harmonic transition-state theory on optB88-vdW//rev-vdW-DF2 gives the reaction AlCpI* → Al(Cp)* + I* on Al/Cu-terminated η2-CuAl(001) (axes b < c < a) (remark: the same calculation in rev-vdW-DF2 missed its lab check on barriers) a log10(k_rev/s⁻¹) at 300 °C, per site at unit coverages of 8.8. rev-vdW-DF2 predicts that atomic Si adsorbed on Si-terminated Mo3Si(110) precovered with 8.9 C per nm² (1.35 nm² of surface per periodic cell) (remark: this method missed its lab check on clean surfaces; the surface itself rearranges; the layer rearranges into a higher form than its reference, and a lower one may exist; an adsorbed atom has sunk below the surface; an adsorbed state may be short-lived; may include a further rebuilding of the surface) has a formation energy referenced to gas-phase SiH4 and H2 of 0.27 eV and a change in adsorption energy relative to the clean surface (positive = weaker binding) of 0.84 eV.